DFT results

Crystal & Space group & Case & Functional & Remark & Result \\
\hline
MgSn5Te6 & C2/m & - & HSE06 & - & calculated lowest direct bandgap 0.665 eV; hole conductivity effective mass (directional harmonic mean) 0.127 m₀ \\
RuZn$_{3}$ & - & (100) surface slab, approximately 7 Å thick, with Ag on the outermost Zn sites & HSE06 & - & net magnetic moment μ 0.3 μB per atom \\
monoclinic Y$_{6}$ZnSe$_{5}$ & C2/m & (010) surface, 18.2 Å thin film & vdW-DF2 & - & average DOS within approximately ±0.2 eV of the Fermi level 0.440 states/eV per atom \\
YGe2TaO8 & I-4 & neutral Ge vacancy (site 2 of 2), 24-atom cell, from the pure elements & GGA-PBEsol & - & defect formation enthalpy ΔH$_{f}$ 10.8 eV \\
monoclinic MnFePt$_{2}$Ni$_{8}$ & C2/m & - & PET-OMat-S (machine-learned potential) & - & mean atomic volume 12 Å^3/atom \\
orthorhombic NbV$_{4}$B$_{6}$ & Cmmm & tantalum replacing vanadium ($\mathrm{Ta_{V}}$) (site 2 of 2), 1 in every 16 substituted & optB88-vdW & doubtful: it includes the strain energy of another functional's geometry & ΔE$_{sub}$ 0.1 eV \\
orthorhombic ordered Sn$_{0.25}$Si$_{0.75}$ & Pmmn & neutral silicon on the tin site ($\mathrm{Si_{Sn}}$), 32-atom cell, Sn-rich growth conditions & PET-OMat-S (machine-learned potential) & - & defect formation enthalpy ΔH$_{f}$ -0.3 eV \\
rhombohedral ZrWTi$_{3}$C$_{5}$ & R3m & - & TM & - & average DOS within approximately ±0.4 eV of the Fermi level 0.263 states/eV per atom \\
hexagonal PdAg$_{3}$ & P6$_{3}$/mmc & (10$\bar{1}$1) surface, 10.1 Å thin film & optB86b-vdW & doubtful: it includes the strain energy of another functional's geometry & surface energy σ 1.4 J m-2 \\
CoNi$_{2}$ & - & (001) surface slab, around 12 Å thick, {111} surface in the parent cubic setting, substitutional Cu on the outermost Ni sites & HSE06 & - & calculated energy gap 0.0 eV \\
monoclinic K$_{2}$O$_{6}$ICl & Pm & - & mBJ & - & calculated energy gap 4.7 eV \\
trigonal BaIrPtO$_{6}$ & P312 & - & r²SCAN & - & mean atomic volume 15 Å^3/atom \\
tetragonal SrAuZn$_{2}$Sn & I4mm & (100) surface, 8.9 Å thin film & r²SCAN & - & surface energy σ 0.8 J m-2 \\
rhombohedral VMo$_{6}$ & R$\bar{3}$m & neutral vanadium on the molybdenum site (next to 8 Mo), 28-atom cell, Mo-rich growth conditions & r2SCAN-L & doubtful: it includes the strain energy of another functional's geometry & defect formation enthalpy ΔH$_{f}$ 0.1 eV \\
monoclinic Rb$_{2}$TcBr$_{2}$I$_{4}$ & C2/m & (001) surface, 12.6 Å thin film & r2SCAN+D3(BJ) & - & surface energy σ 0.2 J m-2 \\
tetragonal Ni$_{7}$Ge$_{2}$Si & I4/mmm & - & LDA & doubtful: it includes the strain energy of another functional's geometry & E$_{form}$ -0.3 eV per atom \\